Simulation summary

| Crystal | Symmetry | System | Theory | Remark | Result |
|---|---|---|---|---|---|
| monoclinic BaRuO₄F | C2/m | neutral fluorine vacancy, supercell of 28 atoms | r²SCAN | - | net spin moment of the cell 5 μB; largest spin moment on one atom 0.564 μB |
| SrZrPI | R3m | (11-20) surface, 8.1 Å film | DFT-LDA | - | ionization potential 2.7 eV |
| orthorhombic Ga₂NAs | Pmc2₁ | neutral gallium vacancy (site 1 of 2), 32 atoms per supercell, pure elements as reference | PET-OMat-S (machine-learned potential) | - | defect formation energy 2.3 eV |
| trigonal Ta₂Ru | P3̄m1 | niobium atom occupying a tantalum lattice site (next to 5 Ru and 3 Ta), 1 of 24 replaced | HSE | - | substitution energy 0.2 eV |
| monoclinic Ga2S3 | Cc | Mn substituting for Ga (site 1 of 2), 1 in 24 | HSE | - | substitution energy 0.6 eV |
| tetragonal Rh₈Ni | I4/mmm | (110) surface, 11.3 Å thick film | HSE03 | - | density of states within about 0.2 eV of the Fermi level 1.135 states/eV per atom |
| SrPdNiZn | R3m | - | MACE-MPA-0 (machine-learned potential) | - | elastic constant C44 13.96 GPa; Poisson's ratio (Hill average) 0.297; longitudinal speed of sound in a polycrystal 3.729 km/s; transverse speed of sound in a polycrystal 2.004 km/s; elastic Debye temperature 239.8 K |
| monoclinic MgHgZn₂Se₂S₂ | Cm | - | vdW-DF-C09 | - | energy of formation -0.8 eV per atom |
| triclinic MgBeSi₂AsP₃ | P1 | - | optB86b-vdW | doubtful: it includes the strain energy of another functional's geometry | energy of mixing from MgBeSi2As4 and MgBeSi2P4 in the I-4 structure 3.354 meV/atom |
| trigonal MnCoGe | P31m | neutral germanium vacancy (next to 6 Co and 3 Mn), supercell of 27 atoms | vdW-DF2 | - | density of states within about 0.4 eV of the Fermi level 0.860 states/eV per atom; spin polarisation near the Fermi level -9.42 %; net spin moment of the cell 32.73 μB; largest spin moment on one atom 2.906 μB |
| orthorhombic BeZnS₂ | Pmc2₁ | (010) surface, 12.5 Å thick film | r²SCAN | - | surface energy 0.6 J/m² |
| monoclinic Ga₂AlB₂As₅ | Cm | (010) surface, 3.7 Å thick film | DFT-LDA | - | calculated smallest direct gap 1.487 eV |
| SrCa5S6 | C2/m | - | r²SCAN | - | hole mass (harmonic mean over directions) 0.531 m_e |
| MgZnCd4S2Se4 | Cm | - | r²SCAN | - | volume 26 Å³ per atom |
| orthorhombic Nb₃AsP₂ | Fdd2 | (100) surface, 7.1 Å thick film | HSE | doubtful | electron affinity 3.8 eV |
| trigonal In₆P₄AsSb | P3m1 | silicon atom occupying an arsenic lattice site, 1 of 4 replaced | mBEEF | doubtful: the moment doesn't fit the electron count, so bands are partly filled on this k-mesh | calculated gap between filled and empty levels 0.000 eV |
| tetragonal CaMgLa₂ | P4/mmm | strontium atom occupying a calcium lattice site, 1 of 8 replaced | HSE | - | density of states within about 0.4 eV of the Fermi level 0.839 states/eV per atom |
| monoclinic ordered Ga₀.₃₇₅Al₀.₆₂₅As | Pm | - | r²SCAN | - | lattice constant a 8.025 Å; lattice constant b 4.016 Å; lattice constant c 11.34 Å |
| Tl2CdGeS4 | I-42m | - | GGA-PBEsol | - | elastic constant C13 18.74 GPa; elastic constant C33 94.28 GPa; elastic constant C44 8.69 GPa; Poisson's ratio (Hill average) 0.333; longitudinal speed of sound in a polycrystal 2.840 km/s; transverse speed of sound in a polycrystal 1.420 km/s |
| rhombohedral KLa₂TaO₆ | R3 | neutral oxygen vacancy (3-fold site), 30 atoms per supercell, pure elements as reference | r²SCAN | doubtful: the cells may differ in a second way, such as a distortion that only some of them made, so their differences needn't come from the stated change | defect formation energy 6.6 eV |
| CrAl₄ | - | (101) surface slab, film thickness ca. 12 Å, Miller indices {215} in the underlying tetragonal lattice, In substitution at the outermost Al positions | HSE | - | calculated band gap 0.0 eV |
| monoclinic Mg₂Pb₅S₅Se₂ | Cm | - | sX-LDA | - | calculated widest gap near the Fermi level 0.327 eV; calculated gap between filled and empty levels 0.327 eV |
| tetragonal Ta₄FeRh | P4/mcc | - | SevenNet-0 (machine-learned potential) | - | elastic constant C44 40.86 GPa; Poisson's ratio (Hill average) 0.423; longitudinal speed of sound in a polycrystal 4.349 km/s; transverse speed of sound in a polycrystal 1.591 km/s; elastic Debye temperature 211.7 K |
| orthorhombic CaCuO₂ | Cmcm | - | r²SCAN+D3(BJ) | - | density of states within about 0.4 eV of the Fermi level 0.172 states/eV per atom |